First-principles data

1. YAgSe2 in Cm: r2SCAN with spin–orbit coupling VB spin splitting 1 meV, CB spin splitting 0.00 meV, SOC-induced spin-splitting parameter α (conduction band) 0.05 eV Å
2. silver hydrosulfide in Aem2: r2SCAN with spin–orbit coupling VB spin splitting 0.00 meV, CB spin splitting 1 meV, SOC-induced spin-splitting parameter α (conduction band) 0.12 eV Å
3. RbMg<sub>2</sub>Cl<sub>5</sub> in Cmcm: r2SCAN with spin–orbit coupling VB spin splitting 0.00 meV, valence-band linear Rashba/Dresselhaus spin-splitting coefficient 0.00 eV Å, CB spin splitting 0.00 meV, SOC-induced spin-splitting parameter α (conduction band) 0.00 eV Å
4. SrCaAg2F6 in P21/c: r2SCAN with spin–orbit coupling VB spin splitting 0.00 meV, valence-band linear Rashba/Dresselhaus spin-splitting coefficient 0.00 eV Å, CB spin splitting 0.00 meV, SOC-induced spin-splitting parameter α (conduction band) 0.00 eV Å